Calculations on gaseous ZnEt2(NMe3) (name: diethyl(trimethylamine)zinc) with binary-encounter-Bethe (BEB) theory on G0W0 levels//ωB97X-D3(BJ) (remark: not checked against measurements) yield an electron-impact ionisation rate coefficient for Maxwellian electrons at kT = 2 eV of 8.7e-16 m³/s, an electron-impact ionisation rate coefficient for Maxwellian electrons at kT = 3 eV of 6.1e-15 m³/s, an electron-impact ionisation rate coefficient for Maxwellian electrons at kT = 5 eV of 3.7e-14 m³/s and an electron-impact ionisation rate coefficient for Maxwellian electrons at kT = 10 eV of 1.9e-13 m³/s.

Calculations on gaseous WCl5(C2H4) (name: pentachloro(ethylene)tungsten) with binary-encounter-Bethe (BEB) theory on G0W0 levels//ωB97X-D3(BJ) (remark: not checked against measurements) yield an electron-impact ionisation rate coefficient for Maxwellian electrons at kT = 2 eV of 6.5e-16 m³/s, an electron-impact ionisation rate coefficient for Maxwellian electrons at kT = 3 eV of 5.7e-15 m³/s, an electron-impact ionisation rate coefficient for Maxwellian electrons at kT = 5 eV of 3.9e-14 m³/s and an electron-impact ionisation rate coefficient for Maxwellian electrons at kT = 10 eV of 2e-13 m³/s.

With binary-encounter-Bethe (BEB) theory on Hartree-Fock orbitals with an ωB97M-V threshold, we obtain for gaseous SiCl3(hmds) (name: (bis(trimethylsilyl)amino)trichlorosilane) (remark: not checked against measurements) an electron-impact ionisation rate coefficient for Maxwellian electrons at kT = 2 eV of 5e-16 m³/s, an electron-impact ionisation rate coefficient for Maxwellian electrons at kT = 3 eV of 5e-15 m³/s, an electron-impact ionisation rate coefficient for Maxwellian electrons at kT = 5 eV of 3.9e-14 m³/s and an electron-impact ionisation rate coefficient for Maxwellian electrons at kT = 10 eV of 2.3e-13 m³/s.

With binary-encounter-Bethe (BEB) theory on G0W0 levels//ωB97X-D3(BJ), we obtain for gaseous Ru(allyl)I (name: (allyl)iodoruthenium) (remark: not checked against measurements) an electron-impact ionisation rate coefficient for Maxwellian electrons at kT = 2 eV of 1.3e-15 m³/s, an electron-impact ionisation rate coefficient for Maxwellian electrons at kT = 3 eV of 8.2e-15 m³/s, an electron-impact ionisation rate coefficient for Maxwellian electrons at kT = 5 eV of 4.1e-14 m³/s and an electron-impact ionisation rate coefficient for Maxwellian electrons at kT = 10 eV of 1.7e-13 m³/s.

Calculations on gaseous Me2S (name: dimethyl sulfide) with binary-encounter-Bethe (BEB) theory on G0W0 levels//ωB97X-D3(BJ) (remark: not checked against measurements) yield an electron-impact ionisation rate coefficient for Maxwellian electrons at kT = 2 eV of 4.1e-16 m³/s, an electron-impact ionisation rate coefficient for Maxwellian electrons at kT = 3 eV of 2.8e-15 m³/s, an electron-impact ionisation rate coefficient for Maxwellian electrons at kT = 5 eV of 1.6e-14 m³/s and an electron-impact ionisation rate coefficient for Maxwellian electrons at kT = 10 eV of 7.9e-14 m³/s.

With binary-encounter-Bethe (BEB) theory on G0W0 levels//ωB97X-D3(BJ), we obtain for gaseous VO2Br (name: bromodioxovanadium) (remark: not checked against measurements) an electron-impact ionisation rate coefficient for Maxwellian electrons at kT = 2 eV of 1.8e-16 m³/s, an electron-impact ionisation rate coefficient for Maxwellian electrons at kT = 3 eV of 1.8e-15 m³/s, an electron-impact ionisation rate coefficient for Maxwellian electrons at kT = 5 eV of 1.3e-14 m³/s and an electron-impact ionisation rate coefficient for Maxwellian electrons at kT = 10 eV of 6.9e-14 m³/s.

Calculations on gaseous SbH2Me (name: dihydrido(methyl)antimony) with binary-encounter-Bethe (BEB) theory on G0W0 levels//ωB97X-D3(BJ) (remark: not checked against measurements) yield an electron-impact ionisation rate coefficient for Maxwellian electrons at kT = 2 eV of 4e-16 m³/s, an electron-impact ionisation rate coefficient for Maxwellian electrons at kT = 3 eV of 2.9e-15 m³/s, an electron-impact ionisation rate coefficient for Maxwellian electrons at kT = 5 eV of 1.7e-14 m³/s and an electron-impact ionisation rate coefficient for Maxwellian electrons at kT = 10 eV of 7.6e-14 m³/s.

Calculations on gaseous TaCl4(NEtMe) (name: tetrachloro(ethylmethylamido)tantalum) with binary-encounter-Bethe (BEB) theory on G0W0 levels//ωB97X-D3(BJ) (remark: not checked against measurements) yield an electron-impact ionisation rate coefficient for Maxwellian electrons at kT = 2 eV of 5.9e-16 m³/s, an electron-impact ionisation rate coefficient for Maxwellian electrons at kT = 3 eV of 5.5e-15 m³/s, an electron-impact ionisation rate coefficient for Maxwellian electrons at kT = 5 eV of 3.8e-14 m³/s and an electron-impact ionisation rate coefficient for Maxwellian electrons at kT = 10 eV of 2.1e-13 m³/s.